Simulation summary

MoSe$_{4}$Cl (P$\bar{1}$) by r2SCAN+rVV10 -> nearest neighbours (Se–Se) 2.31 Å, nearest neighbours (Mo–Se) 2.54 Å, nearest neighbours (Se–Cl) 2.58 Å
C8H10Br2 (C2/c) by r2SCAN+SOC -> valence spin splitting 0.00 meV, valence spin splitting coefficient α 0.00 eV Å, conduction spin splitting 0.00 meV, conduction spin splitting coefficient α 0.00 eV Å
Mn(SO$_{4}$)$_{2}$·2H$_{2}$O (P$\bar{1}$) by r2SCAN+U+rVV10 -> electron density of states mass 6.5 m_e, effective density of conduction states at 300 K 4.2e+20 per cm³, distance to the next conduction band of its spin 0.00 eV, distance to the conduction bottom of the other spin 0.83 eV, hole mass 9.4 m_e, hole density of states mass 7.9 m_e
Mg-Pd-Pt compound Mg$_{2}$Pd$_{3}$Pt (Cmmm) by DFT-r2SCAN -> volume 15.4 Å³ per atom